First-principles data

Ca₃Cu₄Si₂ (space group C2/m, No. 12), neutral silicon antisite on the copper site (Si(Cu)) (next to 2 Cu and 1 Si), 27-atom cell, from the pure elements / r²SCAN / defect formation energy -0.95 eV